Simulation summary

Task: estimate the r²SCAN+SOC result for PdPtAgAl (I4/mmm).
Answer: formation enthalpy -0.66 eV per atom

Q: What does PET-OMat-S (machine-learned potential) give for Pt4ZnGe2 (P4/mmm)?
A: The formation enthalpy is -0.34 eV per atom.

Q: What does OFR2 give for ordered Al0.25In0.75P0.5Sb0.5 (Cm)?
A: The formation enthalpy is -0.26 eV per atom.

Task: estimate the DFT (r2SCAN) result for K2ThCl4IBr (Cm).
Answer: formation enthalpy -2.24 eV per atom

Q: What does vdW-DF2 give for ordered HgS0.75Te0.25 (P-4m2)?
A: The formation enthalpy is 0.00 eV per atom.

Q: What does LAK give for GaInAsN (P3m1) (remark: doubtful: it includes the strain energy of another functional's geometry)?
A: The formation enthalpy is -0.03 eV per atom.

Q: What does PET-MAD-S 1.6 (machine-learned potential) give for SnSSe (Cc)?
A: The formation enthalpy is -0.41 eV per atom.

Task: estimate the PET-OMat-S (machine-learned potential) result for ordered Mg0.2Cd0.4Zn0.4Te (R3m).
Answer: formation enthalpy -0.53 eV per atom